DFT results

crystal; space group; system; theory; remark; result; measured
AgCuBr2; P3m1; -; optB88-vdW; -; theoretical direct gap Eg,dir 0.666 eV; -
orthorhombic FeSeS; Pmn21; +2.4% biaxial strain in the (100) plane; HSE06; -; theoretical direct gap Eg,dir 1.963 eV; -
monoclinic PtSnS2Se2; Pm; at 4 GPa; PBE+D3(BJ); -; "maximum first-shell bond length around sulfur 2.593 angstrom; ΔV/V0 -7.908 %"; -
rhombohedral WNb2TaB4; R3m; -; PET-OMAD-S (machine-learned potential); -; K0 239 GPa; -
ZrOS; P213; -; PW91; -; CBM effective mass 0.93 m_0; -
tetragonal PbLi2PSb; P4mm; -; PET-MAD-S 1.6 (machine-learned potential); -; enthalpy of formation -0.19 eV atom⁻¹; -
beta-tin; -; +2% biaxial strain in the (001) plane; PET-MAD-S 1.6 (machine-learned potential); without LO-TO splitting; maximum zone-center phonon frequency (no LO-TO splitting) 102 cm⁻¹; unstrained Sn (β-Sn, I41/amd): highest zone-centre phonon = 132.5 cm⁻¹ (Γ5 mode, neutron scattering)
tetragonal CdLa4CaSe8; I-4; -; HSE06; -; theoretical direct gap Eg,dir 2.163 eV; -